Computed values

formula & space group & case & theory & remark & result \\
\hline
ZrSn2 & Fddd & dilute Si solute & r2SCAN & it replaces Sn; with a chemical potential of -0.11 eV for the replaced atom & solution enthalpy referenced to the pure solute element 0.19 eV \\
CaSn2O5(110) & No. 2 & terminated by O over 2 O & r2SCAN & - & outward displacement of the outermost O atoms relative to the slab centre 0.04 angstrom \\
B27-TiB & - & dilute Ag dopant & r2SCAN & it replaces Ti; with a chemical potential of -0.19 eV for the replaced atom & solution enthalpy referenced to the pure solute element 3.03 eV \\
BaZn2Sn2(100) & No. 129 & terminated by BaZn2Sn2 over BaZn2Sn2 & r2SCAN & - & WF 3.54 eV \\